Task: estimate the TASK result for O_i near the SiO$_{2}$/GaN interfaces (polar faces of GaN) (5.1 Å into the GaN from interface 2, the N face, (000-1), of GaN against SiO2, bonded to 4 Ga at charge +2, bonded to 3 Ga at charge -2) (remark: one site in one model; the same calculation in HSE06 missed its lab check).
Answer: U_eff (q = -1) -1.20 eV

Task: estimate the r²SCAN+rVV10 result for a shorted capacitor of polar (Pca21) Hf0.5Zr0.5O2 (001) between RuAl(110) electrodes (8 cation planes thick, ordered alloy, CsCl-type RuAl strained to fit the film, abrupt single-domain model, polarization counted from cubic fluorite, with 1/2 O removed for each outermost cation at its top interface, polarized toward the top interface) (remark: not checked against measurements).
Answer: internal electric field along the film normal (positive along the polarization) -0.2 MV/cm

Q: What does r²SCAN+rVV10 give for Si(Hf) substitutional point defect at the 180° domain wall with (010) wall plane in FE orthorhombic Pca2_1 Hf$_{0.5}$Zr$_{0.5}$O$_{2}$ (with the tetragonal pattern reversed and the polar layers in register, which is locally Pbca, cations ordered in planes that alternate along c, at +1% biaxial strain across the polar axis, charge 0, defect at (0, 0, 0) of the non-polar parent's cell, one defect per 53 Å² of wall)?
A: The min. Si bond length (most stable DW site) is 1.67 Å, the Bader charge on Si at the lowest-energy domain-wall site is 3.30 e, the minimum bond length at Si in the domain where the defect is lowest in energy is 1.67 Å and the Bader partial charge of the silicon atom in its preferred domain is 3.30 e.

Q: What does HISS give for an O-for-N substitution neighboring a B-for-Si substitution in β-Si$_{3}$N$_{4}$ (nitrogen site having 3 silicon neighbours, mean distance 1.73 Å, excess of spin-up over spin-down worth 0 μB at charge 0 and 1 μB at charge -1) (remark: one charge is never the lowest (negative U); from an extrapolated curve; such barriers missed their lab check, and real ones can be far lower)?
A: The Marcus electron-capture barrier, q = 0 is 0.16 eV.

Task: estimate the HISS + one-dimensional multiphonon theory with HSE06 coupling result for a Hf-for-Al substitution in AlN (spin magnetic moments of 0 and 1 μB in charge states +1 and 0, respectively) (remark: the carrier changes its orbital on the way; from an extrapolated curve; such values missed their lab check badly, and real capture can be far faster).
Answer: direct nonradiative multiphonon electron capture cross section at room temperature, initial charge state +1 4.8e-14 cm²

Task: estimate the r2SCAN meta-GGA result for a missing N atom neighboring an Al-for-B substitution in hexagonal BN (using measured cell parameters, net charge +1) (remark: such values missed their lab check, which had only other elements).
Answer: initial-state B 1s core-level binding-energy shift relative to the perfect crystal, averaged over 2 atoms 1.9 Å from the defect center 2.17 eV, initial-state B 1s core-level binding-energy shift relative to the perfect crystal, averaged over 2 atoms 2.7 Å from the defect center 0.51 eV, B 1s XPS binding energy shift from the pristine host (initial-state approximation, one atom 2.9 Å away from the defect center) 1.39 eV, initial-state B 1s core-level binding-energy shift relative to the perfect crystal, averaged over 2 atoms 3.3 Å from the defect center 0.41 eV and B 1s XPS binding energy shift from the pristine host (initial-state approximation, one atom 3.4 Å away from the defect center) 1.33 eV

Task: estimate the r²SCAN on HSE06 geometries result for an Ir-for-Al substitution in alpha-Al$_{2}$O$_{3}$ (R$\bar{3}$c) (charge +2, spin 1, about C1 symmetry, nucleus: O with 3 Al at 1.93 to 2.11 Å and 1 Ir at 1.94 Å, 1.94 Å from the atom with the most spin).
Answer: ¹⁷O quadrupole coupling constant -3.93 MHz and ∫(ρ↑ − ρ↓) dV over the atom's Voronoi cell 0.111 electrons

Task: estimate the LAK ΔSCF on r²SCAN geometries result for an O atom (neighbours Ga at 1.79 Å (which has 4 O), Zn at 1.90 Å (4 O), Zn at 1.90 Å (4 O); 3.62 Å from the defect) at an O vacancy holding one H (charge -1; as H on metal; the missing O was bonded to 1 In, 1 Ga and 1 Zn; nearest metals Ga at 1.8 Å, Zn at 2.5 Å, In at 2.6 Å, Zn at 3.0 Å and In at 3.5 Å) in amorphous In-Ga-Zn oxide (In:Ga:Zn = 4:2:3) (remark: not checked against measurements; a learned potential made the glass; it may ionize in a larger cell; metals trap two of the electrons, and in HSE06 such forms are almost never as stable as charge +1; without the cell's charged background, about 0.2 eV higher per unit of positive charge).
Answer: core-electron binding energy shift ΔCEBE of O 1s from the O mean in the defect-free film -0.48 eV

Q: What does CCSD(T)//ωB97X-D3(BJ) give for the gas-phase protolysis Al(CH3)2Cl + (CH3)2NNH2 → Al(CH3N(CH3)NH)(CH3)Cl + CH4 (remark: the same calculation in ωB97M-V missed its lab check on activation energies)?
A: The singlet TS enthalpy relative to isolated reactants (T = 298 K) is 10.9 kJ mol⁻¹.

Q: What does PBEsol (partly with r²SCAN force constants) + T-matrix give for As on Hf's site in monoclinic HfO2 (P21/c) (charge -1) (remark: not checked against measurements; the defect's scattering is probably a little low; a charged defect's resonance can depend on the cell's size; the host's anharmonic force constants fit less well than usual)?
A: The lowest phonon scattering resonance frequency (sharp or broad) from phase-shift analysis is 7.8 THz.

Q: What does RPBE ΔSCF on r²SCAN+rVV10 geometries give for a surface Cu atom (bonded to 9 Cu, and to Cl and W of the adsorbate; 0.1 Å above the adsorbate-free surface's top heavy atom; one of 3 alike) beside the adsorbed product of the step WCl5 → WCl4* + Cl* on bare Cu(111) (coverage 1.14 per nm²) (remark: its lab check passed, but had no case like this; may be in another magnetic state; the product may have lower forms)?
A: The Cu 2p3/2 binding energy (referenced to the Fermi level, calibrated to one measured line) is 932.44 eV and the ΔE$_{B}$(Cu 2p3/2) relative to the substrate line is -0.37 eV.

Q: What does PBEsol ΔSCF on HSE06 geometries give for a Zr atom (bonded to 7 O at 1.99 to 2.35 Å; 2.0 Å from the defect's centre; 2.4 Å into the amorphous ZrO2 from the interface) at an O vacancy (charge +2; 4.2 Å into the amorphous ZrO2 from the interface) in a stack of a-ZrO$_{2}$ on a-Al$_{2}$O$_{3}$ (remark: atoms' shifts narrowly missed their lab check; one small model of the interface; includes a wider rearrangement of the stack; atoms move off their sites)?
A: The Zr 3d core-level shift with respect to the mean binding energy in the interior of a-ZrO$_{2}$ without the defect is 0.52 eV, the zirconium 3d chemical shift excluding final-state screening, referred to the average photoemission line inside the amorphous ZrO$_{2}$ film without the defect is 0.53 eV and the final-state contribution to the Zr 3d core-level shift relative to the mean line inside defect-free amorphous ZrO$_{2}$ is -0.01 eV.

Task: estimate the HSE06 on r²SCAN geometries result for a hydroxyl's O at interstitial H (charge -1; with two electrons trapped on metals) in non-crystalline In-Zn oxide of metal composition In:Zn = 1:1 (remark: such values missed their lab check; a learned potential made the glass; most sites may ionize in a larger cell; some sites aren't minima in HSE06; most sites include a lasting rearrangement of the glass; most sites are probably less stable than at charge +1).
Answer: mean absolute nuclear quadrupole coupling constant C_Q of oxygen-17 across 30 sites 5.31 MHz, ¹⁷O C_Q magnitude (min of 30 sites) 2.64 MHz, maximum magnitude of the ¹⁷O quadrupolar coupling constant C_Q over 30 sites 7.23 MHz, standard deviation (1σ) of the magnitude of the ¹⁷O quadrupolar coupling constant C_Q over 30 sites 1.18 MHz, size of the quadrupole coupling C_Q of ¹⁷O, mean over the 4 sites where it's bonded to 2 In 6.32 MHz and site-averaged magnitude of C_Q for ¹⁷O coordinated to 2 In and 1 Zn (8 sites) 4.73 MHz

Q: What does ωB97M-V//ωB97X-D3(BJ) give for the electron-impact fragmentation of Y(NCO)3 gas into the positive ion Y(NCO)2⁺ and the negative ion NCO⁻ (remark: not checked against measurements)?
A: The thermochemical reaction threshold ΔE(0 K) is 8.16 eV.

Task: estimate the HISS result for oxygen vacancy (V_O) in the vicinity of the Al$_{2}$O$_{3}$/Ge(001) interface (Al$_{2}$O$_{3}$ on the top face of Ge(001), site bonded to 3 Al in the amorphous Al$_{2}$O$_{3}$, 6.0 Å from interface 1) (remark: one site in one model; one charge is only metastable; includes a wider rearrangement of the stack; the same calculation in HSE06 missed its lab check).
Answer: +1/0 CTL with respect to the VBM of Ge 1.62 eV

Task: estimate the HISS result for interstitial H in amorphous InGaZnO4 of low density (4.75 g/cm³) (168-atom sample no. 4, Fermi level at the conduction band minimum, against ½H2) (remark: a learned potential made the glass; the activation energy is too high, to judge by measurements).
Answer: formation plus migration energy for long-range diffusion, from the lowest-energy site, charge state +1 0.58 eV

Q: What does r2SCAN meta-GGA give for B on Ga's site next to a vacancy of N in wurtzite GaN (P63mc) (net spin 0 μB at charge +3 and 1 μB at charge +2) (remark: one charge is never the lowest (negative U))?
A: The mass-weighted structural difference ΔQ = (Σ m$_{i}$ ΔR_i²)^½ between charge states +3 and +2 is 4.17 amu^½ Å and the maximum ionic displacement between the +3 and +2 charge states is 0.28 Å.

Q: What does HSE06 hybrid DFT give for Si on As's site next to a vacancy of As in zinc-blende GaAs (F-43m) (charge -1, spin 1/2, about C1 symmetry, nucleus: Ga with 4 As at 2.45 to 2.46 Å, 4.13 Å from the atom with the most spin) (remark: this charge is never the stable one)?
A: The ∫(ρ↑ − ρ↓) dV over the atom's Voronoi cell is 0.028 electrons, the l = 0 projected spin population in the atom's PAW sphere is 0.009 electrons, the local p-channel spin population (PAW-sphere projection) is 0.012 electrons and the d-orbital spin population in the atom's PAW sphere is 0.003 electrons.

Task: estimate the HSE06 on r²SCAN geometries result for interstitial W in amorphous HfAl$_{2}$O$_{5}$ (defect charge +1, E$_{F}$ at mid-gap, mean over cells (lowest-energy site in each)) (remark: not checked against measurements; a learned potential made the glass; the glass settled further in some cells).
Answer: solution energy referenced to the isolated W atom -3.46 eV

Q: What does r²SCAN+rVV10 give for a bilayer of H-WSTe (S-W-Te from the bottom) on H-WSTe (Te-W-S from the bottom) in AbA BcB stacking (atomic planes listed from the bottom, A/B/C for anions and a/b/c for cations) (remark: not checked against measurements)?
A: The net number of electrons transferred per unit area from the lower layer to the upper layer is 2.50 ×10¹² cm⁻².

Q: What does HSE06 hybrid DFT give for the H interstitial neighboring a missing O atom in hexagonal La$_{2}$O$_{3}$ (P$\bar{3}$m1) (charge -3, spin 1, on the O site with 4 La at a mean 2.39 Å, about C3v symmetry, nucleus: La with 7 O at 2.37 to 2.79 Å, 3.87 Å from the atom with the most spin, mean of 3 alike) (remark: not fully relaxed)?
A: The ∫(ρ↑ − ρ↓) dV over the atom's Voronoi cell is 0.041 electrons, the local p-channel spin population (PAW-sphere projection) is 0.002 electrons, the d-orbital spin population in the atom's PAW sphere is 0.017 electrons and the N$_{f}$↑ − N$_{f}$↓ in the atom's PAW sphere is 0.004 electrons.

Q: What does B3LYP-D4/C-PCM with no outer waters give for aqueous [Cd(C2H3N3)2(H2O)4]²⁺ (octahedral, singlet, ligand bound by 2 ring N, protonated at ring N ×2; ligand, in any protonation state: 1,2,4-triazole)?
A: The shortest bond length from Cd to the ligand's ring N is 2.281 Å, the longest bond length from Cd to the ligand's ring N is 2.309 Å, the shortest Cd–O(water) distance is 2.368 Å and the largest Cd–O$_{w}$ bond distance is 2.416 Å.

Q: What does RPBE on r²SCAN geometries give for the vanadium interstitial in TiSi$_{2}$ (Fddd) (remark: not checked against measurements)?
A: The V defect formation energy (reference: elemental bulk V) is 2.51 eV.

Q: What does ωB97X-D3(BJ) give for the protonolysis reaction WCl$_{5}$(g) + PH$_{3}$(g) → W(PH$_{2}$)Cl$_{4}$(g) + HCl(g)?
A: The molar reaction entropy Δ$_{r}$S at T = 298 K and p = 1 bar is 4.4 J/(mol K) and the zero-point energy correction to the reaction enthalpy is -1.0 kJ mol⁻¹.